First-principles data

According to r2SCAN+rVV10, the ligand transfer F* + AlCl(CH3)2 → CH3* + AlFCl(CH3), which hands CH3 to a top Mg atom (originally bonded to 5 F) on MgF2(110) surface (surface unit cell of 1.58 nm²) (remark: the saddle may be that of another motion) has a Bader charge of the reacting Mg atom at the transition state of 1.75 e, a Bader charge of the reacting F atom at the transition state of -0.92 e, a Bader charge of the reacting Al atom at the transition state of 2.49 e and a Bader charge of the reacting C atom at the transition state of -0.56 e.
According to r2SCAN+rVV10, the reaction MgCp2 → Mg(C5H5)* + C5H5* (dissociative adsorption) on clean (100) surface of TiN (surface cell area 1.16 nm²) (remark: a structure isn't fully relaxed; the saddle covers only a later part of the step; the saddle may be that of another motion) has a Bader charge of the reacting Mg atom at the transition state of 1.40 e.